Calculations on Zr3Zn3N in Fd-3m with MGGAC yield an average DOS within approximately ±0.4 eV of the Fermi level of 0.601 states/eV per atom.
With PET-MAD-S 1.6 (machine-learned potential), we obtain for substitutional bismuth on the tungsten site (site 1 of 3) in MoW3Ta3 in No. 8 (1 in 12) an energy of substitution of 2.84 eV.
Calculations on ScIrSn in P4/nmm with rVV10 yield an average DOS within approximately ±0.4 eV of the Fermi level of 0.401 states/eV per atom.
Calculations on B-Nb2O5 in No. 15 with HSE06 yield a theoretical band gap E_g of 4.06 eV. Experimentally, Nb2O5 (amorphous) has a band gap of 3.4 eV.